Q: What does PBEsol give for monoclinic ZrO2, space group P21/c, with Ce substituted on 6.25% of the cation sublattice (+3% biaxial strain relative to the polar phase's (111) plane, lowest-energy orientation for this phase, one Zr30Ce2O64 SQS cell) (remark: not checked against measurements)?
A: The shortest pseudocubic lattice parameter is 5.012 Å, the length of the middle pseudocubic axis is 5.168 Å and the length of the longest pseudocubic cell edge is 5.376 Å.

Task: estimate the PBEsol result for t-Hf0.5Zr0.5O2:La (P42/nmc) with 6.25% La on the cation sublattice and 1.56% charge-compensating V_O on the O sublattice (-1% biaxial strain relative to the polar phase's (001) plane, lowest-energy orientation for this phase, one Hf15Zr15La2O63 SQS cell) (remark: not checked against measurements; the tetragonal cell is distorted, and is tetragonal only on average).
Answer: shortest pseudocubic lattice parameter 5.010 Å, length of the middle pseudocubic axis 5.121 Å and length of the longest pseudocubic cell edge 5.219 Å

Q: What does PBEsol give for polar orthorhombic (Pca21) HfO2 with Al on 6.25% of the cation sites and compensating vacancies on 1.56% of the O sites (clamped to the polar phase's (001) plane at -2% biaxial strain, in its own lowest orientation, one quasi-random Hf30Al2O63 cell) (remark: not checked against measurements)?
A: The shortest pseudocubic lattice parameter is 4.898 Å, the length of the middle pseudocubic axis is 5.114 Å and the length of the longest pseudocubic cell edge is 5.235 Å.

Q: What does LDA give for antipolar orthorhombic Pbca Hf0.5Zr0.5O2 with an aluminum cation fraction of 6.25% and a compensating oxygen-vacancy concentration of 1.56% of O sites (+2% biaxial strain relative to the polar phase's (111) plane, lowest-energy orientation for this phase, one Hf15Zr15Al2O63 SQS cell) (remark: not checked against measurements)?
A: The shortest pseudocubic lattice parameter is 4.995 Å, the length of the middle pseudocubic axis is 5.043 Å and the length of the longest pseudocubic cell edge is 5.206 Å.

Task: estimate the r2SCAN result for antipolar orthorhombic Pbca Hf0.5Zr0.5O2 with an yttrium cation fraction of 6.25% and a compensating oxygen-vacancy concentration of 1.56% of O sites (-3% biaxial strain relative to the polar phase's (111) plane, lowest-energy orientation for this phase, one Hf15Zr15Y2O63 SQS cell) (remark: not checked against measurements).
Answer: shortest pseudocubic lattice parameter 4.990 Å, length of the middle pseudocubic axis 5.056 Å and length of the longest pseudocubic cell edge 5.206 Å

Task: estimate the LDA result for antipolar Pbca-HfO2 with 6.25% of the host cations replaced by cerium (+1% biaxial strain relative to the polar phase's (111) plane, lowest-energy orientation for this phase, one Hf30Ce2O64 SQS cell) (remark: not checked against measurements).
Answer: shortest pseudocubic lattice parameter 5.014 Å, length of the middle pseudocubic axis 5.044 Å and length of the longest pseudocubic cell edge 5.213 Å

Q: What does PBEsol give for antipolar orthorhombic Pbca HfO2 with a lanthanum cation fraction of 18.8% and a compensating oxygen-vacancy concentration of 4.69% of O sites (unstressed, disorder represented by a single Hf26La6O61 quasirandom cell) (remark: not checked against measurements; the antipolar phase is strongly distorted)?
A: The shortest pseudocubic lattice parameter is 5.118 Å, the length of the middle pseudocubic axis is 5.156 Å and the length of the longest pseudocubic cell edge is 5.282 Å.

Q: What does r2SCAN+rVV10 give for P42/nmc tetragonal HfO2:N (3.12% of anion sites) with charge-compensating V_O (1.56% of O sites) (Hf32O61N2 periodic cell, no epitaxial constraint, relaxed lattice) (remark: not checked against measurements; the tetragonal cell is distorted, and is tetragonal only on average)?
A: The shortest pseudocubic lattice parameter is 5.056 Å, the length of the middle pseudocubic axis is 5.070 Å and the length of the longest pseudocubic cell edge is 5.153 Å.

Task: estimate the r2SCAN result for HfO2:Sr (3.12 cat%) in the monoclinic P21/c phase with compensating V_O on 1.56% of sites (-2% biaxial strain relative to the polar phase's (001) plane, lowest-energy orientation for this phase, one Hf31SrO63 SQS cell) (remark: not checked against measurements).
Answer: shortest pseudocubic lattice parameter 4.935 Å, length of the middle pseudocubic axis 5.154 Å and length of the longest pseudocubic cell edge 5.372 Å

Q: What does PBEsol give for antipolar Pbca-Hf0.5Zr0.5O2 with 6.25% of the host cations replaced by titanium (+2% biaxial strain relative to the polar phase's (111) plane, lowest-energy orientation for this phase, one Hf15Zr15Ti2O64 SQS cell) (remark: not checked against measurements)?
A: The shortest pseudocubic lattice parameter is 5.039 Å, the length of the middle pseudocubic axis is 5.082 Å and the length of the longest pseudocubic cell edge is 5.266 Å.

Q: What does LDA give for polar orthorhombic (Pca21) Hf0.5Zr0.5O2 with Sc on 6.25% of the cation sites and compensating vacancies on 1.56% of the O sites (clamped to the polar phase's (001) plane at +3% biaxial strain, in its own lowest orientation, one quasi-random Hf15Zr15Sc2O63 cell) (remark: not checked against measurements)?
A: The shortest pseudocubic lattice parameter is 4.895 Å, the length of the middle pseudocubic axis is 5.146 Å and the length of the longest pseudocubic cell edge is 5.343 Å.

Q: What does HSE06 give for t-HfO2:Er (P42/nmc) with 18.8% Er on the cation sublattice and 4.69% charge-compensating V_O on the O sublattice (unstressed, disorder represented by a single Hf26Er6O61 quasirandom cell) (remark: not checked against measurements; the tetragonal cell is distorted, and is tetragonal only on average; nearer to cubic than to tetragonal)?
A: The shortest pseudocubic lattice parameter is 5.117 Å, the length of the middle pseudocubic axis is 5.125 Å and the length of the longest pseudocubic cell edge is 5.149 Å.

Task: estimate the r2SCAN+rVV10 result for orthorhombic antipolar ZrO2 (space group No. 61, Pbca) containing aluminum on 3.12% and tantalum on 3.12% of its cation sites (unstressed, disorder represented by a single Zr30AlTaO64 quasirandom cell) (remark: not checked against measurements).
Answer: shortest pseudocubic lattice parameter 5.018 Å, length of the middle pseudocubic axis 5.069 Å and length of the longest pseudocubic cell edge 5.239 Å

Task: estimate the LDA result for antipolar Pbca Hf0.5Zr0.5O2 with a cation-site Si fraction of 6.25% and an uncompensated O-site vacancy fraction of 3.12% (unstressed, disorder represented by a single Hf15Zr15Si2O62 quasirandom cell) (remark: not checked against measurements).
Answer: shortest pseudocubic lattice parameter 4.959 Å, length of the middle pseudocubic axis 5.004 Å and length of the longest pseudocubic cell edge 5.166 Å

Q: What does r2SCAN give for non-polar orthorhombic (Pbcn) HfO2 with Al on 6.25% of the cation sites and compensating vacancies on 1.56% of the O sites (stress-free, one quasi-random Hf30Al2O63 cell) (remark: not checked against measurements)?
A: The shortest pseudocubic lattice parameter is 4.889 Å, the length of the middle pseudocubic axis is 5.193 Å and the length of the longest pseudocubic cell edge is 5.697 Å.

Q: What does PBEsol give for antipolar orthorhombic (Pbca) ZrO2 with Mg on 3.12% of the cation sites and compensating vacancies on 1.56% of the O sites (clamped to the polar phase's (001) plane at +3% biaxial strain, in its own lowest orientation, one quasi-random Zr31MgO63 cell) (remark: not checked against measurements)?
A: The shortest pseudocubic lattice parameter is 4.900 Å, the length of the middle pseudocubic axis is 5.200 Å and the length of the longest pseudocubic cell edge is 5.405 Å.